DFT results

Ag8Ga2Al3 (C2/m) by DFT-r2SCAN → ΔH_f 0.03 eV atom⁻¹
Sr2TiGeO6 (Fm-3m) by DFT-r2SCAN → n(O 2p) per atom summed over filled states 5.1, barycentre of the filled part of the O 2p band referenced to the valence band edge E_v -2.37 eV
Hf3Pd4Si4 (Immm) by DFT-r2SCAN → calculated energy gap including spin-orbit interaction 0.00 eV
BaCuIn4 (Cmcm) by DFT-r2SCAN → compression modulus 46 GPa
Pd3CrO6 (Cmmm) by DFT-r2SCAN → maximum sphere-projected spin moment 2.52 Bohr magnetons
Cs3NaIn2Br6 (C2/m) by DFT-HSE06 → calculated minimum direct energy gap 3.43 eV, calculated energy gap including spin-orbit interaction 3.39 eV
Ba2SbAs (Cmcm) by r2SCAN+rVV10 → density of states at the Fermi level with spin-orbit coupling 0.04 per eV per atom
Mg2TiTa2O8 (C2/c) by r2SCAN+U → electron band mass 4.10 m_e
BaMgZn2Ga (Imm2) by DFT-r2SCAN → λ at the reflectance dip 420 nm, reflectance at the dip 51 %
MgSn3Br8 (C222) by DFT-HSE06 → calculated E_g 1.78 eV
Cs2Ag2SrBr6 (C2/m) by r2SCAN+rVV10 → energy separation ΔE to the next valence band 0.09 eV
Rb2GeS3 (C2/m) by r2SCAN+rVV10 → elastic modulus c11 35.3 GPa, elastic modulus c12 5.2 GPa, elastic modulus c13 15.3 GPa, elastic modulus c22 45.9 GPa, elastic modulus c23 8.8 GPa, elastic modulus c33 44.6 GPa
LaYRh6B4 (Pmmm) by DFT-r2SCAN → Drude plasma frequency 4.48 eV, rms electron group velocity at E_F 4.97 ×10⁵ m/s, ρλ 13.2 ×10⁻¹⁶ Ω m², ħω_p,min 2.59 eV, maximum Drude plasma frequency 6.79 eV, resistivity × MFP along the best axis 6.15 ×10⁻¹⁶ Ω m²
HfZrCu (Cmcm) by DFT-r2SCAN → ε_2 at 3 eV excluding the intraband (Drude) term 15, ε_2 at 5 eV excluding the intraband (Drude) term 10
tetragonal Rb2TeBr6 by r2SCAN+rVV10 → average volume of rubidium atoms by Bader partitioning 29.5 Å³, average volume of tellurium atoms by Bader partitioning 19.2 Å³, average volume of bromine atoms by Bader partitioning 38.1 Å³
TlAcO3 (P21/m) by r2SCAN shifted to the HSE06 gap → n_∞ 2.02, electronic contribution to the dielectric constant 4.10, real part of the complex refractive index at 589 nm 2.12, double refraction at long wavelengths 0.114, optical birefringence at 589 nm 0.115, photon energy hν at the 1 per micron onset of direct absorption 2.86 eV